DFT results

Q: What does PBEsol give for Ba₂SrO₃ in Immm (remark: doubtful)?
A: The directionally averaged hole effective mass (harmonic mean) is 0.922 m0.

Task: estimate the MGGAC result for FeB-type titanium monosilicide.
Answer: mean density of states in a window of roughly ±0.2 eV centred on E_F 0.260 states/eV per atom

Q: What does r2SCAN give for Ti₂Ru₄IrAl₃ in P4mm?
A: The lattice constant a is 3.027 Å, the length of lattice vector c is 15.04 Å, the density ρ is 9.319 g/cm³ and the average nearest-neighbor distance ⟨d_NN⟩ is 2.597 Å.

Q: What does MACE-MPA-0 (machine-learned potential) give for LaHgHfSb3 in P21/m?
A: The cell volume per atom is 27.8 Å³/atom.